DFT results

r2SCAN and r2SCAN+rVV10 run on GeO in Pca21 (remark: signs depend on the cell's orientation) finished: ionic Pockels coefficient r23 = -2.15 pm/V, ionic Pockels coefficient r33 = -0.05 pm/V, ionic Pockels coefficient r42 = -0.51 pm/V, ionic Pockels coefficient r13 = -0.38 pm/V, ionic Pockels coefficient r51 = -0.30 pm/V
r²SCAN run on LaYO2(CN2) in P3m1 (remark: signs depend on the cell's orientation) finished: ionic Pockels coefficient r22 = 0.63 pm/V, ionic Pockels coefficient r51 = -0.99 pm/V, ionic Pockels coefficient r13 = 0.22 pm/V, ionic Pockels coefficient r33 = -0.21 pm/V
r²SCAN run on monoclinic Ga2S3 in Cc (remark: signs depend on the cell's orientation) finished: ionic Pockels coefficient r33 = 1.71 pm/V, ionic Pockels coefficient r13 = -1.64 pm/V, ionic Pockels coefficient r51 = -0.45 pm/V, ionic Pockels coefficient r23 = -0.40 pm/V, ionic Pockels coefficient r42 = -0.36 pm/V, ionic Pockels coefficient r31 = -0.99 pm/V
r²SCAN run on LaMg2TaN4 in Pmn21 (remark: signs depend on the cell's orientation) finished: ionic Pockels coefficient r33 = 2.29 pm/V, ionic Pockels coefficient r51 = -0.54 pm/V, ionic Pockels coefficient r13 = -0.23 pm/V, ionic Pockels coefficient r42 = -0.41 pm/V, ionic Pockels coefficient r23 = 0.00 pm/V
r²SCAN run on half-Heusler TiIrAs (remark: signs depend on the cell's orientation) finished: ionic Pockels coefficient r41 = -1.19 pm/V
r²SCAN run on KLiSi2O5 in P21 (remark: signs depend on the cell's orientation) finished: ionic Pockels coefficient r61 = -0.30 pm/V, ionic Pockels coefficient r52 = 0.36 pm/V, ionic Pockels coefficient r12 = -0.24 pm/V, ionic Pockels coefficient r22 = -0.48 pm/V, ionic Pockels coefficient r32 = -0.26 pm/V, ionic Pockels coefficient r63 = 0.28 pm/V
r²SCAN run on Mg2SnGeP4 in I-4 (remark: signs depend on the cell's orientation) finished: ionic Pockels coefficient r63 = 0.62 pm/V, ionic Pockels coefficient r41 = 0.45 pm/V, ionic Pockels coefficient r51 = 0.00 pm/V, ionic Pockels coefficient r13 = -0.07 pm/V
r²SCAN run on CdBeO2 in I-42d (remark: signs depend on the cell's orientation) finished: ionic Pockels coefficient r63 = 1.14 pm/V, ionic Pockels coefficient r41 = 1.11 pm/V